With PBEsol, we obtain for CuPt-type In0.5Ga0.5P(11-20) surface (4.1 Å thin film) a computed band gap of 1.87 eV. In the lab, bulk In0.5Ga0.5P (CuPt-ordered, R3m) shows a band gap of 1.8 eV (298 K, approximate, spontaneously ordered sample).
With r2SCAN, we obtain for Pb substituting for Sc (site 1 of 2) in Sc2GaAlO6 in R3 (1 in 8) a total spin moment per cell of 1 μB and a largest local magnetic moment (spin contribution) of 0.215 μB.
With LDA, we obtain for a 2D sheet of SnGeSSe in Pm (1-layer) (remark: doubtful) an electron affinity (EA) of 3.92 eV.
Calculations on ordered In0.5Ga0.5N in P3m1 ((0001) biaxial strain ε∥ = +1%, ordered-cell indexing) with PBEsol yield a unit-cell parameter a of 3.388 angstrom and a c of 5.456 angstrom.
With PBE+D3(BJ), we obtain for a sheet of NbSnS2Se2 in Pm (2 layers) a cleavage energy Ecl of 0.41 J/m^2.
With PBE, we obtain for the (001) surface of monoclinic HfO2 in P21/c (10.6 Å film) (remark: doubtful) a surface energy per unit area of 1.31 J/m^2.
With PBEsol, we obtain for carbon on the nitrogen site (site 4 of 4) in α-silicon nitride (sublattice concentration 1/16) a unit-cell parameter a of 7.812 angstrom, a c of 5.639 angstrom, an average nearest-neighbor distance at the 3-coordinate dopant site of 1.813 angstrom and an atomic volume change ΔΩ/Ω0 of 1.016 %.
Calculations on the (110) surface of LiPd2Sn in Fm-3m (6.6 Å film) with PBEsol yield an electronic density of states near the Fermi level (within about 0.2 eV) of 0.439 states/eV per atom.
Calculations on a neutral oxygen self-interstitial in Te6O11Br2 in Cmcm (38 atoms/cell) with PBE+D4 yield a computed maximum bandgap in the neighbourhood of the Fermi energy of 1.021 eV and a computed energy of the lowest unoccupied state relative to the highest occupied state of 0.971 eV.
With PBE, we obtain for the (100) surface of HfW in Cmmm (10.0 Å film) a computed band gap of 0.00 eV.
Calculations on NaLiH2 in P4/mmm with PBE yield a computed band gap of 3.71 eV.
Calculations on copper at a substitutional site in fcc palladium (sublattice concentration 1/27) with PBEsol yield a unit-cell parameter a of 3.864 angstrom, an average nearest-neighbor distance at the 12-coordinate dopant site of 2.707 angstrom and an atomic volume change ΔΩ/Ω0 of -0.680 %.
With HSE06@PBE, we obtain for ordered Ga0.5Al0.5N in P3m1 a computed maximum bandgap in the neighbourhood of the Fermi energy of 3.902 eV and a computed energy of the lowest unoccupied state relative to the highest occupied state of 3.902 eV.
Calculations on t-zirconium dioxide(100) surface (16.3 Å thin film) with MACE-MPA-0 (machine-learned potential) yield a surface energy per unit area of 0.99 J/m^2. As measured, ZrO2 (tetragonal, P42/nmc) has a mean surface energy of 0.9 J/m² (powder, nanostructure, surface enthalpy, nanocrystalline, area from XRD crystallite size, oxide melt solution calorimetry).
Calculations on phosphorus on the selenium site in B3 magnesium selenide (sublattice concentration 1/16) with PBEsol yield a total spin moment per cell of 0.997 μB and a largest local magnetic moment (spin contribution) of 0.240 μB.
With HSE06@PBE, we obtain for ordered AlP0.2As0.8(100) surface in I-4 (4.5 Å thin film) a computed minimum direct band gap of 1.298 eV.